We ran DFT-r2SCAN on the (100) surface of Ni5O4(AsO4)2 (C2/m) and found that its surface energy is 0.9 J/m2.
We ran DFT-r2SCAN on the (001) face of tetragonal Cu4HfSi2 (P4_2/mnm) and found that its surface energy is 1.8 J/m2.
We ran r2SCAN+D4 on trigonal BiLiGeTe3 (P3m1) and found that its density is 6.42 g/cm³ and its energy above competing phases is 46 meV/atom.
We ran DFT-r2SCAN on orthorhombic GaCuMn (Imma) and found that its shear modulus is 78 GPa and its Young's modulus is 189 GPa.
We ran DFT-r2SCAN on the (011) face of double perovskite NbLa2LiO6 (another termination) and found that its surface energy is 1.1 J/m2.
When delafossite RhPdO2 is calculated with DFT-r2SCAN, the net moment is 0.0 μB/atom.
We ran r2SCAN+rVV10 on orthorhombic PCl2F (Pnma) and found that its net moment is 0.0 μB/atom.
We ran DFT-r2SCAN on the (11-1) face of β-potassium tetrafluoroargentate(II) and found that its surface energy is 0.3 J/m2.